Calculated properties

r²SCAN predicts that a Si dangling bond (backed by two Si and one O) with added O near the interface of SiO2 on Si0.75Ge0.25(001) strained to Si (0.8 Å from interface 2 on the Si$_{0.75}$Ge$_{0.25}$ side) (remark: one site in one model; shallow levels aren't counted; a lower structure may be missing; the passivant also bonds to other atoms) has an equilibrium trap charge state with the Fermi level at E$_v$ of Si$_{0.75}$Ge$_{0.25}$ of 0.00 e and a lowest-energy charge state with the Fermi level at the Si$_{0.75}$Ge$_{0.25}$ CBM of -1 e.